First-principles data

| Formula | Case | Functional | Remark | ¹⁷O quadrupolar coupling constant C_Q [MHz] |
|---|---|---|---|---|
| amorphous InGaZnO4 of low density (5.24 g/cm³) | O atom (bonded to 2 In and 2 Zn at 1.94 to 2.17 Å), defect-free, quenched sample 3 | LAK on r2SCAN geometries | such values missed their lab check; a learned potential made the glass | 1.72 |